DFT results

Q: What does PET-MAD-S 1.6 (machine-learned potential) give for ordered Zr₀.₅Ti₀.₅Sn (Pmn2₁, #31)?
A: The shear modulus (Hill average) is 48.55 GPa, the Young's modulus (Hill average) is 124.8 GPa, the Poisson's ratio (Hill average) is 0.285, the longitudinal speed of sound in a polycrystal is 4.742 km/s, the transverse speed of sound in a polycrystal is 2.601 km/s and the elastic Debye temperature is 309.1 K.